DFT results

r²SCAN+rVV10 run on one Al atom adsorbed on 2% biaxially tensile-strained free-standing pristine monolayer 1H-WSe2, initial adsorption site, periodic layer of 81 atoms per supercell (remark: the spin state depends on the k-mesh) finished: absolute HOMO level on the vacuum scale, atom side = -3.93 eV, lowest unoccupied eigenvalue aligned to the electrostatic vacuum potential on the atom's side = -3.85 eV
transition-state theory on optB88-vdW//r²SCAN+rVV10 (no better than guessing on published processes) run on bare Cu(111) versus amorphous SiO2 with 4.1 OH per nm², initial uptake of bis(cyclopentadienyl)dihydridomolybdenum with no inhibitor, precursor at 10 Pa (remark: r2SCAN+rVV10 missed its lab check on sticking probabilities; first steps on ideal surfaces, not a film's selectivity; one patch of a glass that a learned potential made; the slab has a lower form; this approach missed its lab check on selectivity; uptake on Cu(111) may be too high; uptake on SiO2 may be too high) finished: log10 of the ratio of the uptake rate on Cu(111) to that on SiO2 at 350 °C = 3.3
r²SCAN run on polar orthorhombic Hf0.5Zr0.5O2 (S.G. 29, Pca21), 3.12% O site vacancies, uncompensated, biaxially strained (0%) (001) film, one Hf16Zr16O62 special quasi-random supercell, monodomain state, direction 1 the long axis and direction 3 the polar axis, with P measured from fluorite (remark: not checked against measurements) finished: e33 = -1.66 C m⁻², e31 = -1.62 C m⁻², e32 = -1.58 C m⁻², e15 = -0.25 C m⁻², e24 = 0.67 C m⁻²
r²SCAN+rVV10 run on EtI adsorbed on hydroxylated α-Al2O3(0001), with 15.3 bridging OH per nm², coverage 0.73 per nm², intact (remark: not checked against measurements) finished: adsorption energy, negative when adsorption is favourable = -0.53 eV
harmonic transition-state theory on RPBE//rev-vdW-DF2 run on *Al(CH3)3I → *Al(CH3)3 + *I over Cu(111) (remark: only an estimate, as no saddle converged) finished: log10 of the reverse reaction rate per site in s⁻¹ at unit coverages and 300 °C = 12.5
PBEsol run on cubic Nb [Im-3m, no. 229], interstitial hydrogen atom at the 1/2⟨111⟩ screw dislocation, 1/2⟨111⟩ dislocation, line along ⟨111⟩, one defect every 8.5 Å along the dislocation finished: H nearest-neighbour distance in bulk = 1.9 angstrom, Löwdin charge of H in the bulk = -0.11 e
r²SCAN ΔSCF on r²SCAN+rVV10 geometries run on bare W(110) surface, C atom (bonded to 3 F and C; C-F 1.34 to 1.35 Å, C-C 1.51 Å) of intact adsorbed hexafluoroacetylacetone (enol), adsorbate coverage of 0.88 per nm² (remark: its lab check passed, but had no case like this) finished: binding energy of the C 1s photoemission line (zero at the Fermi level, calibrated using one measured line) = 291.41 eV
scalar-relativistic r²SCAN run on neutral B atom interacting with a neutral Ir atom in vacuum, lowest state found, impact parameter b = 0, vs. Ecm (remark: not checked against measurements) finished: classical turning point at 1000 eV = 0.4206 angstrom, classical turning point at 3000 eV = 0.2754 angstrom
rev-vdW-DF2//r²SCAN+rVV10 run on originally adsorbate-free amorphous InGaZnO4 following oxygen-to-fluorine exchange (0.9 O removed per nm², 2 F added per O removed), reaction O(surface) + 2 HF(g) → 2 F(surface) + H2O(g), cell area 1.16 nm² (remark: not checked against measurements; one patch of a glass that a learned potential made) finished: average reaction energy from zero to this coverage = -1.75 eV
r²SCAN run on O_i in a-In-Ga-Zn-O (In:Ga:Zn = 3:1:1), at a site where it rests at charge 0 as a peroxide ion, with O bonded to Ga at 1.95 Å, Zn at 2.14 Å, In at 2.30 Å, and O bonded to Zn at 2.09 Å, In at 2.26 Å, In at 2.43 Å (remark: a learned potential made the glass; not checked against measurements, and a related check on crystals missed; a single hole may be bound too weakly; one site in one model; includes a lasting rearrangement of the glass) finished: effective electron–electron correlation energy U = -0.64 eV
CCSD(T)//ωB97X-D3(BJ) run on the gas-phase dissociation AgBr → Ag + Br (remark: not checked against measurements; includes a large, rough spin-orbit shift) finished: BDE(0 K) = 2.75 eV
B3LYP-D4/C-PCM with no outer waters run on aqueous [Ce(NH3)(H2O)8]³⁺, tricapped trigonal prismatic, doublet finished: highest harmonic vibrational frequency = 3841 cm-1